formula & space group & system & theory & remark & result \\
\hline
amorphous In-Ga-Zn oxide (In:Ga:Zn = 5:1:3) & - & In atom (bonded to 5 O and 1 H; to 5 O without the defect; 2.08 Å from the defect) at an O vacancy holding two H (charge 0; as two H on metals; the missing O was bonded to 3 In and 1 Zn; nearest metals In at 1.9 Å, In at 2.5 Å, In at 2.5 Å, Zn at 2.6 Å and In at 3.6 Å) & DFT-r2SCAN & such values missed their lab check, which had only other elements; a learned potential made the glass & C_Q(¹¹⁵In) -272 MHz; asymmetry η_Q of the quadrupole coupling tensor 0.72 \\
surface reaction SiH4* + I* → SiH3* + HI* on the Si-terminated Mo3Si(110) surface & - & - & harmonic transition-state theory on r²SCAN+rVV10//rev-vdW-DF2 & the same calculation in rev-vdW-DF2 missed its lab check on barriers & log10 of the forward rate constant in s⁻¹ at 200 °C, per site at unit coverages -3.9; log10 of the forward rate constant in s⁻¹ at 300 °C, per site at unit coverages -0.7; log10 of the forward rate constant in s⁻¹ at 400 °C, per site at unit coverages 1.6; log₁₀(k_−1/s⁻¹), reverse step, per site with θ = 1 for each reacting adsorbate, T = 300 °C 7.8 \\
hydroxyl-terminated wurtzite ZnO(0001) with bridging OH at a surface density of 5.6 nm⁻² & - & surface Zn atom (bonded to 3 O, and to N of the adsorbate; 1.6 Å below the adsorbate-free surface's top heavy atom) beside intact adsorbed aniline, surface coverage 0.92 nm⁻² & r²SCAN+rVV10 & the slab has an unscreened polarization field; a bond of the surface opens & min. Zn-O bond distance 1.91 Å; longest Zn–O bond length 1.97 Å; surface–adsorbate Zn–N bond length 2.17 Å \\
the gas-phase dissociative electron attachment e⁻ + GaCl(OH)2 → GaCl(OH)⁻ + OH & - & - & PBE0-D3(BJ)//ωB97X-D3(BJ) & not checked against measurements & thermodynamic energy threshold E_thr at 0 K 1.55 eV \\
SiTi & Pnma & bound H–vacancy pair, with the vacancy on the Ti site,, H adjacent to 3 Ti and 4 Si & r²SCAN+rVV10 on rescaled r²SCAN geometries & not checked against measurements & E_b of interstitial H to the vacancy (no ZPE, E_b > 0 for attraction) 0.26 eV; vacancy trap binding energy for the hydrogen interstitial (attraction positive, r2SCAN ZPVE included) 0.29 eV \\
the aqueous equilibrium [Ni(C6H4O2)(H2O)4] ⇌ [Ni(C6H4O2)(OH)(H2O)3]⁻ + H⁺ & - & ligand, in any protonation state: catecholate & PBE0-D3(BJ)/SMD//B3LYP-D4 with 12 explicit outer waters & the same calculation in ωB97M-V/SMD missed its lab check; the method's mean absolute error on like measurements is 2.2 log units & −log₁₀ K_a (T = 25 °C) 10.7 \\
one Cl atom replacing one O atom in a-InGaZnO4 & - & Fermi level at the CB minimum, reservoirs ½Cl2 and ½O2 & HSE06 (relaxed in HSE06) & a learned potential made the glass; not checked against measurements & formation energy standard deviation among defect sites, charge +1 0.60 eV \\
bcc Mo Σ3(111)[1-10] symmetric tilt grain boundary with interstitial B & - & boundary decorated with one B atom per 0.17 nm², elongated along its normal at 0 K with the cross-section held fixed, bicrystal cell of 30 sites, smallest width 4.5 Å, interboundary distance 14 Å & RPBE & not checked against measurements; usually a few % past an instability & peak normal stress σ_max in an ab initio tensile test 29.9 GPa \\
Mo on an inner site of N in free-standing monolayer MoSi2N4 & - & - & dielectric-dependent range-separated hybrid r²SCAN & - & favored charge state with the Fermi energy at the gap centre 0.00 e; largest stable q (signed) 1 e; most negative thermodynamically stable charge -1 e \\
an adlayer of atomic F on N-terminated ε-TaN(10-11) & - & 1.12 nm² cell & rev-vdW-DF2 & the surface itself rearranges; at best metastable in rev-vdW-DF2; lies above a mixture of thinner and denser layers in rev-vdW-DF2; may be far too high, as forms that rebuild the surface were set aside & Φ(θ = 18.8 nm⁻²) 6.63 eV; average Bader charge per adsorbate at a coverage of 18.8 nm⁻² -0.62 e \\
180° domain wall on the (110) plane in tetragonal PbTiO3 & - & held at its room-temperature lattice & LDA on r²SCAN+rVV10 geometries & not checked against measurements; may not be converged with the cell's length & domain-wall migration barrier per unit area 80.7 mJ/m² \\
α-cristobalite SiO2(101) with 4.9 single silanols per nm² & - & band of the O-H stretch of hydrogen-bonded OH bonded to Si (2 modes per cell) at the reacting site before the step Hf-O-H* + ZrCl4 → Hf-O-ZrCl3* + HCl (earlier: HfCl4 binds at O-H and loses Cl as HCl, then H2O replaces the grafted group's Cl with OH, releasing HCl (three times)), 1.6 nm² cell & r²SCAN+rVV10 & such values missed their lab check in r2SCAN+rVV10 & lowest harmonic normal-mode frequency within the band 3330 cm⁻¹; ω_harm (highest mode of the band) 3359 cm⁻¹; harmonic infrared absorption frequency for surface-normal polarisation 3355 cm⁻¹; harmonic IR band position for light polarized parallel to the surface 3336 cm⁻¹ \\
restructured a-Al2O3 with F after adsorption of 7.2 HF molecules per nm² & - & reaction HF(g) → HF(surface, split or whole), periodic surface cell, 1.11 nm² in area & r²SCAN+rVV10 & not checked against measurements; a rebuilt layer, which a real surface needn't reach; one patch of a glass that a learned potential made & mean reaction energy between zero coverage and this coverage -1.40 eV; interval-averaged reaction energy (coverage from 5.4/nm² to the current coverage) -1.23 eV \\
wz-Al0.67Sc0.33N with a cation-site La concentration of 8.33% & - & fully relaxed, single Al28Sc16La4N48 SQS & r²SCAN+rVV10 & this method missed its lab check & optical dielectric constant normal to the c-axis 5.46; electronic contribution-only relative permittivity ε_∞,33, 3 ∥ c 5.58 \\
HCOOH adsorbed on Si(110)-(1×1)-H with monolayer H termination of the top Si atoms & - & coverage 0.80 per nm², reacted: CH3O2 (with H from the surface, on Si) & rev-vdW-DF2//r²SCAN+rVV10 & not checked against measurements; other products may be lower & adsorption energy of the reacted state relative to the gas-phase molecule (negative if exothermic) -0.98 eV \\
gaseous CF3OO & - & name: trifluoromethylperoxyl radical & ωB97X-D3(BJ) & - & minimum stockholder (Hirshfeld) spin population at an individual O atom 0.25; highest O Hirshfeld spin population 0.73 \\